DFT results

InGa2AsSb2 [P3m1] by r2SCAN meta-GGA → theoretical VBM–CBM gap 0.00 eV
AlTaN2O(0 1 0) slab [No. 9], 6.1-Å-thick slab by DFT (PBE) → theoretical VBM–CBM gap 1.26 eV
Sb2S3 [R-3m], sheet, 3 layers by PBE+D3(BJ) → theoretical VBM–CBM gap 0.38 eV [measured: bulk Sb2S3 (orthorhombic, Pnma): band gap = 1.7 eV (300 K)]
Ta2O5 [Cmmm], (010) surface, 6.6 Å film by HSE06@PBE → theoretical VBM–CBM gap 3.74 eV [measured: bulk Ta2O5 (phase not stated): band gap = 4.0 eV (approximate)]